Simulation summary

Hf3Si2 (P4/mbm), Be substituting for Si, 1 in 12 by HSE06 -> density of electronic states g(E) within roughly 0.4 eV on either side of the Fermi level 0.535 states/eV per atom